| Compound | Symmetry | System | Functional | Remark | Result |
|---|---|---|---|---|---|
| CaNbVO6 | Cm | +3% shear strain between [010] and [100] | r2SCAN | doubtful | me* 2.54 m₀ |
| Ti₂Pt₃Ni₃ | Pmmm | under uniaxial strain of +1% in the [010] direction | EAM (force field) | - | volume 13.8 Å^3/atom |